Calculated properties

amorphous multicomponent oxide with In, Ga and Zn cations in a mole ratio of 2:3:1, In atom (neighbours O at 2.02, 2.09, 2.10, 2.11 and 2.48 Å; nearest metal Ga at 3.13 Å; 5.6 Å from the defect) at an O vacancy holding one H (charge 0; as H on metal; the missing O was bonded to 1 In, 2 Ga and 1 Zn; nearest metals Ga at 1.9 Å, Zn at 2.1 Å, Ga at 2.5 Å, In at 2.7 Å and Ga at 3.3 Å); DFT-r2SCAN (remark: not checked against measurements; a learned potential made the glass; it may ionize in a larger cell; this method's Ga and In couplings were 30 to 70% too small in two measured radicals; the isotropic part lacks core polarization; this form is never the stable one in HSE06); isotropic ¹¹⁵In hyperfine coupling 214 MHz; principal ¹¹⁵In hyperfine value (smallest in size) 210 MHz; principal ¹¹⁵In hyperfine value (middle in size) 210 MHz; principal ¹¹⁵In hyperfine value (largest in size) 222 MHz
a-InGaO (In:Ga = 1:2), In atom (neighbours O at 2.04, 2.13, 2.15 and 2.21 Å; nearest metal In at 3.14 Å; 3.73 Å from the defect) with the most spin in its sphere at an O vacancy holding one H (charge 0; as H on metal; the missing O was bonded to 4 In; nearest metals In at 2.0 Å, In at 2.3 Å, In at 2.4 Å, Ga at 3.4 Å and Ga at 3.6 Å); LAK on r2SCAN geometries (remark: not checked against measurements; a learned potential made the glass; it may ionize in a larger cell; the isotropic part lacks core polarization; this form is never the stable one in HSE06); isotropic ¹¹⁵In hyperfine coupling 3201 MHz; principal ¹¹⁵In hyperfine value (smallest in size) 3182 MHz; principal ¹¹⁵In hyperfine value (middle in size) 3186 MHz; principal ¹¹⁵In hyperfine value (largest in size) 3236 MHz
a-InZnO (In:Zn = 1:5), In atom (neighbours O at 2.11, 2.12, 2.12, 2.22 and 2.25 Å; nearest metal Zn at 3.07 Å; 3.85 Å from the defect) at an O vacancy holding one H (charge 0; as H on metal; the missing O was bonded to 1 In and 3 Zn; nearest metals Zn at 1.7 Å, Zn at 2.0 Å, Zn at 2.2 Å, In at 2.7 Å and Zn at 3.2 Å); HSE06 on r2SCAN geometries (remark: not checked against measurements; a learned potential made the glass; this method's Ga and In couplings were 30 to 70% too small in two measured radicals; the isotropic part lacks core polarization); isotropic ¹¹⁵In hyperfine coupling 52.7 MHz; principal ¹¹⁵In hyperfine value (smallest in size) 48.9 MHz; principal ¹¹⁵In hyperfine value (middle in size) 49.1 MHz; principal ¹¹⁵In hyperfine value (largest in size) 60.0 MHz
low-density non-crystalline InGaZnO₄ (mass density 5.24 g/cm³), In atom (neighbours O at 2.11, 2.15, 2.16, 2.19, 2.27 and 2.35 Å; nearest metal In at 3.14 Å; 4.57 Å from the defect) at an O vacancy holding one H (charge 0; as H on metal; the missing O was bonded to 2 In and 2 Zn; nearest metals Zn at 1.8 Å, Zn at 2.0 Å, Ga at 3.3 Å, In at 3.3 Å and In at 3.4 Å); HSE06 on r2SCAN geometries (remark: not checked against measurements; a learned potential made the glass; it may ionize in a larger cell; this method's Ga and In couplings were 30 to 70% too small in two measured radicals; the isotropic part lacks core polarization; this form is never the stable one in HSE06); isotropic ¹¹⁵In hyperfine coupling 125 MHz; principal ¹¹⁵In hyperfine value (smallest in size) 123 MHz; principal ¹¹⁵In hyperfine value (middle in size) 124 MHz; principal ¹¹⁵In hyperfine value (largest in size) 128 MHz
amorphous multicomponent oxide with In, Ga and Zn cations in a mole ratio of 1:2:1, In atom (neighbours O at 2.11, 2.12, 2.17, 2.24 and 2.44 Å; nearest metal Ga at 3.10 Å; 2.47 Å from the defect) at an O vacancy with one H 3.4 Å away (charge 0; as H on metal; the missing O was bonded to 1 In, 2 Ga and 1 Zn; the metals nearest to the vacant site are In at 1.8 Å, Zn at 2.0 Å, Ga at 2.5 Å, Ga at 3.2 Å and Ga at 3.3 Å); LAK on r2SCAN geometries (remark: not checked against measurements; a learned potential made the glass; the isotropic part lacks core polarization; this form is never the stable one in HSE06); isotropic ¹¹⁵In hyperfine coupling 41.7 MHz; principal ¹¹⁵In hyperfine value (smallest in size) 40.2 MHz; principal ¹¹⁵In hyperfine value (middle in size) 40.4 MHz; principal ¹¹⁵In hyperfine value (largest in size) 44.5 MHz
a-InZnO (In:Zn = 2:1), In atom (neighbours O at 2.06, 2.11, 2.19 and 2.33 Å; nearest metal In at 3.26 Å; 1.96 Å from the defect) with the most spin in its sphere at an O vacancy with one H 3.3 Å away (charge 0; as H on metal; the missing O was bonded to 1 In and 2 Zn; the metals nearest to the vacant site are In at 2.0 Å, In at 2.0 Å, In at 2.6 Å, In at 2.7 Å and In at 3.8 Å); DFT-r2SCAN (remark: not checked against measurements; a learned potential made the glass; it may ionize in a larger cell; this method's Ga and In couplings were 30 to 70% too small in two measured radicals; the isotropic part lacks core polarization; this form is never the stable one in HSE06); isotropic ¹¹⁵In hyperfine coupling 1789 MHz; principal ¹¹⁵In hyperfine value (smallest in size) 1726 MHz; principal ¹¹⁵In hyperfine value (middle in size) 1729 MHz; principal ¹¹⁵In hyperfine value (largest in size) 1912 MHz
a-InGaO (In:Ga = 2:1), In atom (neighbours O at 2.05, 2.07, 2.25, 2.33, 2.42 and 2.45 Å; nearest metal Ga at 3.09 Å; 3.94 Å from the defect) at an O vacancy (charge +1; the missing O was bonded to 2 In and 1 Ga; nearest metals Ga at 1.8 Å, In at 2.1 Å, In at 2.3 Å, In at 3.2 Å and Ga at 3.3 Å); DFT-r2SCAN (remark: not checked against measurements; a learned potential made the glass; the structure isn't a minimum in HSE06; it may ionize in a larger cell; this method's Ga and In couplings were 30 to 70% too small in two measured radicals; the isotropic part lacks core polarization; this form is never the stable one in HSE06); isotropic ¹¹⁵In hyperfine coupling 172 MHz; principal ¹¹⁵In hyperfine value (smallest in size) 171 MHz; principal ¹¹⁵In hyperfine value (middle in size) 172 MHz; principal ¹¹⁵In hyperfine value (largest in size) 172 MHz
a-InGaO (In:Ga = 3:1), In atom (neighbours O at 2.09, 2.14, 2.14, 2.18, 2.19 and 2.47 Å; nearest metal In at 3.24 Å; 4.74 Å from the defect) at an O vacancy with one H 3.4 Å away (charge 0; as H on metal; the missing O was bonded to 2 In and 1 Ga; the metals nearest to the vacant site are In at 2.0 Å, In at 2.1 Å, In at 3.4 Å, In at 3.5 Å and In at 3.7 Å); DFT-r2SCAN (remark: not checked against measurements; a learned potential made the glass; this method's Ga and In couplings were 30 to 70% too small in two measured radicals; the isotropic part lacks core polarization; this form is never the stable one in HSE06); isotropic ¹¹⁵In hyperfine coupling 60.5 MHz; principal ¹¹⁵In hyperfine value (smallest in size) 57.3 MHz; principal ¹¹⁵In hyperfine value (middle in size) 58.1 MHz; principal ¹¹⁵In hyperfine value (largest in size) 66.1 MHz